DFT results

PBEsol+D3(BJ) predicts that a neutral He interstitial in Zn3Ga3Al [R-3] (28-atom cell, from the pure elements) (remark: doubtful: it includes the strain energy of another functional's geometry) has a formation energy of 1.97 eV.